Simulation summary

We ran rev-vdW-DF2 on decomposition of adsorbed MoO(C₆H₆) to adsorbed MoO and adsorbed C₆H₆ on the Mo(110) surface (remark: the saddle has no imaginary mode on a rigid slab) and found that its Mo-C distance in the transition state (breaking bond) is 2.65 Å, its net Bader charge on the adsorbate in the transition state is -1.82 e and its zero-point correction to the forward barrier is -0.02 eV.
We ran transition-state theory on r2SCAN+rVV10 on tetrakis(dimethylamido)molybdenum adsorbed on a full inhibitor layer of acetic acid (bound by AcOH + NH2* → C2H3O2* + NH3; 4.3 per nm²) on a-Si₃N₄ with 4.3 NH₂/nm² and 4.3 NH/nm² (slab cell with a surface area of 1.16 nm²) (remark: not checked against measurements; one patch of a glass that a learned potential made; the slab has a lower form; with estimated vibrations) and found that its Arrhenius activation energy of molecular desorption (250 °C) is 0.58 eV, its log10 of the prefactor of molecular desorption in s⁻¹ (250 °C) is 18.6, its log10 of the rate constant of molecular desorption in s⁻¹ (150 °C) is 11.7 and its log10 of the rate constant of molecular desorption in s⁻¹ (250 °C) is 13.0.
We ran rev-vdW-DF2 on O on B's site beside Cl on N's site in free-standing monolayer h-BN (remark: the same atoms are lower as another defect; depends on the cell's size; not checked against measurements) and found that its binding energy (positive if they attract) (between neutral defects) is 4.98 eV.
We ran HSE06 ΔSCF on a Ga atom (bonded to 1 H at 1.83 Å and 4 N at 1.97 to 2.03 Å; bonded to the added H; 6.1 Å into the GaN from the interface at the Ga face (0001) of GaN) at interstitial H (charge -1; 5.5 Å into the GaN from the interface at the Ga face (0001) of GaN) in a stack of pseudomorphic Al₀.₂₅Ga₀.₇₅N/GaN(0001) (remark: atoms' shifts narrowly missed their lab check; one small model of the interface; the alloy is an ordered stand-in) and found that its core-level Ga 2p binding-energy shift (relative to the mean line inside the GaN without the defect) is -0.69 eV.
When Pd₅As (C2/m) (relaxed using the r2SCAN functional, a the shortest axis and c the longest) is calculated with r2SCAN + spin-orbit coupling + Boltzmann transport with a constant mean free path (remark: not checked against measurements), the transverse orbital magnetoresistance Δρ/ρ (averaged over three axes, with field times mean free path at 100 T nm) is 1.8 %, the transverse orbital magnetoresistance Δρ/ρ (averaged over three axes, with field times mean free path at 1000 T nm) is 47 %, the longitudinal orbital magnetoresistance Δρ/ρ (averaged over three axes, with field times mean free path at 100 T nm) is 1.0 % and the longitudinal orbital magnetoresistance Δρ/ρ (averaged over three axes, with field times mean free path at 1000 T nm) is 27 %.
We ran GGA-PBEsol on wurtzite GaN alloyed with Li and Hf at 2.08% and 4.17% of the cation sites, respectively (fully relaxed Ga₄₅Hf₂LiN₄₈ supercell, one special quasi-random structure) (remark: not checked against measurements) and found that its longitudinal sound speed along c at open circuit is 7.49 km/s.
When an In atom (neighbours O at 2.12, 2.17, 2.18, 2.19, 2.31, 2.31 and 2.52 Å; nearest metal Zn at 2.94 Å) in amorphous In-Ga-Zn oxide (In:Ga:Zn = 2:1:3) (defect-free, quenched sample 1) is calculated with LAK ΔSCF on r2SCAN geometries (remark: not checked against measurements; a learned potential made the glass), the core-level In 3d binding-energy shift (relative to its element's mean in the defect-free film) is -0.23 eV.
When SiCl adlayer on the Ni(111) surface (lateral cell area: 0.85 nm²) is calculated with rev-vdW-DF2 (remark: not checked against measurements; at best metastable in rev-vdW-DF2; a forced packing, past saturation), the mean formation energy per adsorbate (13.0 per nm², against SiH4(g), HCl(g) and H2(g)) is -1.02 eV.
When Tiᵢ in 4H-SiC (most stable geometry for each charge state) is calculated with r2SCAN meta-GGA (remark: the spin is unsure; not checked against measurements), the relaxation volume (charge 0) is 13.1 Å³, the slope of the formation energy with tensile biaxial strain in the (001) plane (charge 0) is -480 meV/%, the slope of the formation energy with tensile strain under uniaxial stress along [100] (charge 0, minimum over orientations) is -245 meV/% and the slope of the formation energy with tensile strain under uniaxial stress along [100] (charge 0, maximum over orientations) is -165 meV/%.
We ran PBE0-D3(BJ) on the gas-phase reaction Al(CH3CH(CH2)CH3)2Br → AlBr + CH3CH(CH3)CH2CH2CH(CH3)CH3 (remark: not checked against measurements) and found that its reaction enthalpy at 298 K is 97.4 kJ/mol and its reaction entropy at 298 K and 1 bar is 142 J/(mol K).
When Nᵢ in ordered Hf₀.₅Zr₀.₅O₂ (Pc) (polar orthorhombic phase, Hf and Zr in alternate (001) planes, charge -3, on the O site with 2 Zr at 2.04 to 2.16 Å and 1 Hf at 2.13 Å, atom: O with 1 Hf at 2.07 Å, 3 Zr at 2.12 to 2.67 Å, 1 N at 2.32 Å and 5 O at 2.38 to 2.66 Å, part of the defect) is calculated with r2SCAN meta-GGA (remark: metastable, as the same atoms form a lower defect), the Bader charge of O (ground state) is -1.26 e.
When the combined attack of HF(aq) and H₃O⁺(aq) that cleaves the Si–N bond in silicon nitride modeled as the cluster Si(NH₂)(OH)₂-NHSiH₃ (microsolvated by 3 additional H2O, c(preassociated etchant) = 1 mol/L, associative path) is calculated with PBE0-D3(BJ)/SMD//B3LYP-D4 (remark: this method missed its lab check; no saddle was found, so a constrained structure stands in for it), the Gibbs energy of the third transition state relative to the separated reactants (Si-N breaks, 25 °C) is -49.3 kJ/mol.
We ran PBE0-D3(BJ)//ωB97X-D3(BJ) on the gas-phase dissociative electron attachment e⁻ + BMeCl → BMe + Cl⁻ (remark: not checked against measurements) and found that its thermochemical threshold energy at 0 K is 0.85 eV.
We ran DD-r2SCAN on an Al_Zr-v_O pair in m-ZrO₂ (most stable geometry for each charge state) (remark: the supercell may bias an open shell's anisotropy; a doubtful electronic state; not checked against measurements) and found that its lowest principal value of the elastic dipole (positive if it expands the crystal) (charge 0) is -11.3 eV, its middle principal value of the elastic dipole (positive if it expands the crystal) (charge 0) is -5.4 eV and its highest principal value of the elastic dipole (positive if it expands the crystal) (charge 0) is 1.1 eV.
When a silicon dangling bond back-bonded to three oxygen atoms near the interface of SiO₂ with Si₀.₇₅Ge₀.₂₅(001) coherently strained to Si (3.6 Å into the amorphous SiO2 from interface 2, total charge 0, reaction: Si• + H2 → Si-H + H) is calculated with r2SCAN meta-GGA (remark: one path at one site in one model; the same calculation in HSE06 missed its lab check), the forward barrier is 0.46 eV.
We ran r2SCAN meta-GGA on W_Rh at the (111) CTB in Rh (Fm-3m) (remark: not checked against measurements) and found that its segregation energy (on the site nearest the fault plane, negative if bound) is -0.059 eV and its segregation energy (on the lowest site near the fault, negative if bound) is -0.106 eV.
We ran r2SCAN+rVV10 on a 4-atom molybdenum nucleus on the graphene surface (minimum-energy piled-up or vertical arrangement) and found that its shortest Mo-Mo distance within the cluster is 2.07 Å, its shortest distance to a surface C atom is 2.34 Å, its net Bader charge on the cluster is 1.15 e, its net Hirshfeld spin moment on the cluster is 0.1 μB and its adhesion energy against the free cluster frozen in this shape (positive if bound) is 2.54 eV.
We ran harmonic transition-state theory on RPBE//rev-vdW-DF2 on the reaction N2H4* → 2 NH2* on Ir(111) precovered with 1.9 (MeCp) per nm² (1.61 nm² cell) (remark: any barrier to entering the layer is left out) and found that its log10 of the reaction probability per collision from the gas (300 °C, if the layer doesn't block it) is -6.0.
We ran r2SCAN meta-GGA on slip by 1/2[1-11] on (110) in WSi2 (I4/mmm) (between atomic planes 2.26 Å apart, under 2% tensile biaxial strain in the plane) (remark: not checked against measurements) and found that its unstable stacking fault energy (relaxed only along the normal) is 2433 mJ/m², its fraction of the slip at the energy's maximum (relaxed only along the normal) is 0.27 and its greatest restoring stress (relaxed only along the normal) is 29.38 GPa.
When the elementary step AlH(CH₃)₂Cl* + * → Al(CH₃)₂Cl* + H* on Al₃Ti(110) with Al termination is calculated with rev-vdW-DF2 (remark: this method missed its lab check; no saddle was found on the path; the top lies below the separated reactants or products), the energy of the proposed path's top above the adsorbed reactant is 0.05 eV.
When LiTaO3 (R3c) (LiNbO3-type structure, in shear on (0001) along [-1100], other stresses relaxed) is calculated with r2SCAN meta-GGA (remark: past the first instability in r2SCAN), the distance between the Li-O neighbours that the load stretches most (at 17.5% shear strain) is 2.492 Å, the distance between the Li-O neighbours that the load stretches most (at 18.4% shear strain) is 2.544 Å, the distance between the Li-O neighbours that the load stretches most (at 19.2% shear strain) is 2.601 Å, the distance between the Li-O neighbours that the load stretches most (at 21% shear strain) is 2.734 Å and the distance between the Li-O neighbours that the load stretches most (at 24.5% shear strain) is 2.870 Å.
We ran HSE06 on r2SCAN geometries on an O atom (bonded to 1 In and 3 Zn; 3.02 Å from the defect) at an O vacancy holding two H (charge +2; as one H on metal and a hydroxyl; the missing O was bonded to 2 In and 2 Zn; nearest metals Zn at 1.8 Å, Zn at 2.3 Å, In at 2.5 Å, In at 2.6 Å and Zn at 2.8 Å) in a-InZnO (In:Zn = 1:3) (remark: such values missed their lab check; a learned potential made the glass) and found that its quadrupole coupling C_Q of ¹⁷O is 2.93 MHz.
When an N atom (bonded to N and C) of intact adsorbed benzotriazole on pristine (0001) facet of α-phase Al₂O₃ (θ = 0.73 nm⁻²) is calculated with r2SCAN on r2SCAN+rVV10 geometries (remark: less sure, as electrons probably drifted into a level that the hole pulls down), the Bader charge of N (with the core hole, counting its charge) is -0.70 e and the adsorbate's gain of Bader electrons with the core hole (which overstates the charge transfer) is 0.14.
We ran CCSD(T)//ωB97X-D3(BJ) on the gas-phase dissociative ionization e⁻ + PtMe2 → PtMe⁺ + CH3 + 2 e⁻ (remark: not checked against measurements; lacks the spin-orbit correction) and found that its thermochemical threshold energy at 0 K is 11.88 eV.